First-principles data

CsZnAgSe2 [Cmme, orthorhombic]
functional: N12
bulk modulus: 17 GPa

Mg3HgO4 [Cmmm, orthorhombic]
functional: SevenNet-0 (machine-learned potential)
bulk modulus: 153 GPa

Ga2Se5 [C2/m, monoclinic]
functional: rVV10
bulk modulus: 24 GPa

SrZn2AlSi [I4mm, tetragonal]
functional: PBEsol
bulk modulus: 66 GPa

CdCaTe2 [P4/mmm, tetragonal]
functional: PET-OMAD-S (machine-learned potential)
bulk modulus: 44 GPa

W5MoAl2 [P-4m2, tetragonal]
functional: PET-OMAD-S (machine-learned potential)
bulk modulus: 244 GPa

In3BN4 [P-43m, cubic]
functional: HISS
bulk modulus: 199 GPa

MgNiP [P-6m2]
functional: SevenNet-l3i5 (machine-learned potential)
bulk modulus: 74 GPa

TlGaS2 [I4/mcm]
functional: PBEsol
bulk modulus: 31 GPa

Cs2SCl6 [Fm-3m, cubic]
functional: WC
bulk modulus: 11 GPa

hcp cadmium [P63/mmc, hexagonal]
functional: PBEsol
bulk modulus: 53 GPa
expt.: bulk modulus 47.1 GPa

TiRhPdCu [Pmmm, orthorhombic]
functional: r²SCAN
bulk modulus: 204 GPa

NbZrGe2As2 [P4mm, tetragonal]
functional: MACE-MPA-0 (machine-learned potential)
bulk modulus: 142 GPa

NbRhNi2 [P4/mmm, tetragonal]
functional: SevenNet-l3i5 (machine-learned potential)
bulk modulus: 229 GPa

In5AsSb4 [Imm2, orthorhombic]
functional: PET-OMAD-S+D3(BJ) (machine-learned potential)
bulk modulus: 49 GPa

Au3VS2Te2 [Cmm2, orthorhombic]
functional: PBEsol
bulk modulus: 38 GPa

TiRh4 [I4/m, tetragonal]
functional: PBEsol
bulk modulus: 261 GPa

Ir5Co3 [P4/mmm]
functional: PBEsol
bulk modulus: 326 GPa

Sr2RhGaN [P4/mmm]
functional: PBEsol
bulk modulus: 69 GPa

Y2ZrInN [P4/mmm, tetragonal]
functional: PBEsol
bulk modulus: 109 GPa

ZrNbSi2Sb2 [P4mm, tetragonal]
functional: PBEsol
bulk modulus: 131 GPa

LaZrCo2Pb2 [P-3m1, trigonal]
functional: PBEsol
bulk modulus: 95 GPa

LuIn2Al [P4/mmm, tetragonal]
functional: PBEsol
bulk modulus: 69 GPa

FeCo4 [R-3m, rhombohedral]
functional: PBEsol
bulk modulus: 227 GPa

YVB4 [P6/mmm]
functional: LDA
bulk modulus: 236 GPa

Y6Al2O [Fm-3m, cubic]
functional: PBEsol
bulk modulus: 68 GPa

MgAgNiAl [F-43m, cubic]
functional: PBEsol
bulk modulus: 112 GPa

Be2SnSiP4 [I-4, tetragonal]
functional: PET-OMAD-S (machine-learned potential)
bulk modulus: 83 GPa

CaLaSe2 [P4/mmm]
functional: PBEsol
bulk modulus: 65 GPa

Zn5Tl2S8 [I-4m2, tetragonal]
functional: PET-OMat-S (machine-learned potential)
bulk modulus: 48 GPa

HgGaAlS3Se [P1, triclinic]
functional: SevenNet-l3i5 (machine-learned potential)
bulk modulus: 35 GPa

CaLaIn4 [Imm2, orthorhombic]
functional: PET-MAD-S 1.6 (machine-learned potential)
bulk modulus: 53 GPa